## trigonal BaHg2SnO5 (P3m1)
revPBE+D3(BJ) results
average volume per atom: 15.8 A^3/atom

## trigonal LiNbO3, -3% uniaxial strain along [1-100], other dimensions held
r2SCAN+D3(BJ) results
remark: doubtful
electron effective mass: 1.14 m_0